With HSEsol, we obtain for the (010) surface of GdF3 (Pnma) (10.4 Å film) an ionization potential of 10.5 eV. With DFT-r2SCAN, we obtain for neutral N in an interstitial position in Mg₃AgIn₁₂ (P4/mmm) (supercell of 32 atoms) a density of states within about 0.4 eV of the Fermi level of 0.379 states/eV per atom. Calculations on Si substituting for Ga in In2GaP2As (I-4m2) (1 in 5) with r²SCAN+D3(BJ)-ATM yield a substitution energy of 1.6 eV. Calculations on NiAs-type scandium monotelluride (P6₃/mmc) with DFT-HSE06 yield a density of states within about 0.4 eV of the Fermi level of 0.556 states/eV per atom. Calculations on CsScS₂ (R3m) with DFT-HSE06 yield a lattice constant a of 3.871 Å, a lattice constant c of 23.96 Å, a density of 3.878 g/cm³, a mean distance to the nearest neighbour of 2.822 Å and a shortest distance between two atoms of 2.627 Å. With DFT-HSE06, we obtain for Sr substituting for Ca in Ca2MgPd4Sb3 (P-4m2) (1 in 8) (remark: doubtful: it includes the strain energy of another functional's geometry) a substitution energy of -0.2 eV. With HSE12s, we obtain for a Mo₂Rh₂Pt₅(001) slab (C2/m) (film thickness 15.6 Å) a density of states within about 0.2 eV of the Fermi level of 0.869 states/eV per atom. Calculations on SrY₄Rh₅ (P4/mmm) with DFT-PBEsol yield an energy of formation of -0.7 eV per atom.